InNaS2 (space group P3m1) by HSEsol -> computed band gap 2.78 eV; vs lab value: InNaS2 (R-3m): band gap 2.3 eV
AlCuRh2 (space group I4/mmm), using the Pt2CuAl cell parameters by PBEsol (remark: without LO-TO splitting) -> highest zone-center phonon 275 cm⁻¹
PtIr3Mo2W2 (space group Cmm2) by r²SCAN -> electron-phonon coupling constant λ 0.347, electrons' mean free path at 300 K 9.438 nm
InAgMgTe3 (space group Cm) by vdW-DF (remark: doubtful: the gap is so narrow that the bands may be inverted) -> hole mass (harmonic mean over directions) 0.713 m_e
Cd2ZnAl3La6 (space group Cmmm) by r²SCAN -> computed band gap 0.00 eV
Ga2In2BAs5 (space group I-4m2) by PBEsol (remark: without LO-TO splitting) -> highest zone-center phonon 515 cm⁻¹
VRh (space group P4/mmm) by LDA -> density of states within about 0.2 eV of the Fermi level 1.058 states/eV per atom, mean Fermi velocity 4.570 10⁵ m/s
Sc3AlO (space group Pmmm), on the lattice of Sc3InO by PBEsol -> density of states within about 0.2 eV of the Fermi level 0.588 states/eV per atom, Drude plasma energy (mean over directions) 3.323 eV, resistivity times mean free path, ρλ (mean over directions) 16.51 10⁻¹⁶ Ω m²
Al6P5As (space group Pmm2) by r²SCAN -> density 2.591 g/cm³, mean distance to the nearest neighbour 2.378 Å, lattice constant a 3.897 Å, lattice constant b 11.70 Å, lattice constant c 5.507 Å, mean distance from the Al site to its 4 nearest neighbours 2.387 Å
AlSrO3 (space group Pm-3m), [110]–[001] shear strain: +3% by r²SCAN -> density of states within about 0.2 eV of the Fermi level 0.725 states/eV per atom, energy relative to the unstrained cell 2.366 meV/atom, shear stress 2.388 GPa
InPd (space group Pm-3m), +0.8% axial strain in the [110] direction by PBEsol -> computed band gap 0.00 eV; vs lab value: unstrained InPd (B2, Pm-3m): band gap 0 eV (a metal, no gap)
MoAsP (space group Pmn21) by SCAN -> computed band gap 0.00 eV
AuRb2Br (space group Cmcm) by HSE06 -> volume 40.7 Å³ per atom
Lu4N2O3 (space group C2/m) by SevenNet-l3i5 (machine-learned potential) -> formation energy -2.69 eV per atom
GaLaOTe2 (space group Pca21) by GW (G₀W₀@PBE) -> computed band gap 1.01 eV
GaInTi6 (space group P-6m2), using the Ti6InBi cell parameters by r²SCAN -> mean distance to the nearest neighbour 2.929 Å, mean distance from the Ga site to its 12 nearest neighbours 2.945 Å
AgLuMg2 (space group F-43m) by HSEsol -> density of states within about 0.2 eV of the Fermi level 0.464 states/eV per atom, mean Fermi velocity 6.109 10⁵ m/s
YSc3In2N6 (space group P3m1) by HSE06 -> lowest optical phonon at the zone centre (negative if imaginary) 78.81 cm⁻¹
AuLiH2 (space group R-3m), -1.5% axial strain in the [0001] direction by r²SCAN -> volume 10.5 Å³ per atom
CsLiCl2 (space group P4/nmm) by rev-vdW-DF2 -> computed band gap 5.06 eV
FeKCsGeTe4 (space group I222) by PBE0-1/3 -> volume 35.8 Å³ per atom
YSc2In3Te6 (space group C2/m) by mTASK (remark: doubtful) -> electron effective mass 0.87 electron masses
MnZrSr2O6 (space group Fm-3m) by MS-B86bl (remark: not the ground state) -> magnetic moment 0.30 μB per atom
Cr2Ni (space group Fd-3m), on the lattice of Cr2Ir by optPBE-vdW -> magnetic moment 0.00 μB per atom